{"formula": "amorphous In-Zn-O with In:Zn = 2:1", "case": "In atom (bonded to 7 O; 3.89 Å from the defect) at interstitial H (charge -1; as H on metal; nearest metals In at 1.8 Å, Zn at 2.2 Å, Zn at 2.5 Å, In at 2.7 Å and In at 3.0 Å)", "xc": "LAK on r2SCAN geometries", "remark": "such values missed their lab check, which had only other elements; a learned potential made the glass; usually not the lowest form at this charge; includes a lasting rearrangement of the glass", "quadrupole coupling C_Q of ¹¹⁵In [MHz]": -88}
{"formula": "amorphous phase of In-Ga-Zn-O with 3:1:1 cation stoichiometry", "case": "In atom (bonded to 5 O; 3.77 Å from the defect) at an O vacancy (charge 0; the missing O was bonded to 3 In; nearest metals In at 1.7 Å, In at 1.9 Å, In at 2.0 Å, In at 3.6 Å and Zn at 3.7 Å)", "xc": "r2SCAN", "remark": "such values missed their lab check, which had only other elements; a learned potential made the glass", "quadrupole coupling C_Q of ¹¹⁵In [MHz]": -229, "field-gradient asymmetry η": 0.61}
{"formula": "amorphous In-Ga oxide (In:Ga = 3:1)", "case": "In atom (bonded to 6 O; 2.65 Å from the defect) at interstitial H (charge -1; as a hydroxyl; nearest metals In at 2.3 Å, In at 2.4 Å, In at 2.7 Å, In at 2.9 Å and In at 2.9 Å)", "xc": "LAK on r2SCAN geometries", "remark": "such values missed their lab check, which had only other elements; a learned potential made the glass; metals trap two of the electrons, and in HSE06 such forms are almost never as stable as charge +1", "quadrupole coupling C_Q of ¹¹⁵In [MHz]": -96}
{"formula": "amorphous In-Ga oxide (In:Ga = 2:1)", "case": "In atom (with a share of the trapped electrons; neighbours O at 2.20, 2.20, 2.26, 2.27 and 2.42 Å; nearest metal In at 2.84 Å; 3.72 Å from the defect) at interstitial H (charge -1; as a hydroxyl; nearest metals In at 2.5 Å, In at 2.6 Å, In at 2.7 Å, Ga at 2.8 Å and Ga at 3.1 Å)", "xc": "r2SCAN", "remark": "such values missed their lab check, which had only other elements; a learned potential made the glass; metals trap two of the electrons, and in HSE06 such forms are almost never as stable as charge +1; includes a lasting rearrangement of the glass; the sign means little, as η is near 1", "quadrupole coupling C_Q of ¹¹⁵In [MHz]": -209, "field-gradient asymmetry η": 0.94}
{"formula": "amorphous In-Zn-O with In:Zn = 1:3", "case": "In atom (bonded to 5 O at 2.06 to 2.30 Å), non-defective cell, melt-quench realization 5", "xc": "HSE06 on r2SCAN geometries", "remark": "such values missed their lab check, which had only other elements; a learned potential made the glass", "quadrupole coupling C_Q of ¹¹⁵In [MHz]": -272}
{"formula": "amorphous In-Ga oxide (In:Ga = 1:5)", "case": "In atom (bonded to 5 O and 1 H; to 5 O without the defect; 1.88 Å from the defect) at an O vacancy holding one H (charge -1; as H on metal; the missing O was bonded to 1 In and 2 Ga; nearest metals In at 1.9 Å, Ga at 2.0 Å, Ga at 2.8 Å, Ga at 3.5 Å and Ga at 3.6 Å)", "xc": "r2SCAN", "remark": "such values missed their lab check, which had only other elements; a learned potential made the glass; it may ionize in a larger cell; metals trap two of the electrons, and in HSE06 such forms are almost never as stable as charge +1", "quadrupole coupling C_Q of ¹¹⁵In [MHz]": 259, "field-gradient asymmetry η": 0.53}
{"formula": "amorphous In-Ga-O with In:Ga = 1:1", "case": "In atom (bonded to 5 O at 2.02 to 2.54 Å), non-defective cell, melt-quench realization 5", "xc": "HSE06 on r2SCAN geometries", "remark": "such values missed their lab check, which had only other elements; a learned potential made the glass", "quadrupole coupling C_Q of ¹¹⁵In [MHz]": -309}
{"formula": "amorphous phase of In-Ga-Zn-O with 5:1:3 cation stoichiometry", "case": "In atom (bonded to 5 O; to 4 O without the defect; 3.30 Å from the defect) at an O vacancy (charge +2; the missing O was bonded to 2 In and 2 Zn; nearest metals Zn at 2.4 Å, In at 2.6 Å, Zn at 2.6 Å, In at 2.7 Å and In at 3.3 Å)", "xc": "r2SCAN", "remark": "such values missed their lab check, which had only other elements; a learned potential made the glass; includes a lasting rearrangement of the glass", "quadrupole coupling C_Q of ¹¹⁵In [MHz]": 202, "field-gradient asymmetry η": 0.77}